Simulation summary

1. MgSn3Zn2O6 [Pm, no. 6]: r²SCAN0 calculated maximum gap around the Fermi energy 3.119 eV, calculated energy gap between occupied and unoccupied states 3.119 eV
2. Cd2HgZn2S5 [R3m, no. 160]: HSE03 calculated maximum gap around the Fermi energy 1.454 eV, calculated energy gap between occupied and unoccupied states 1.454 eV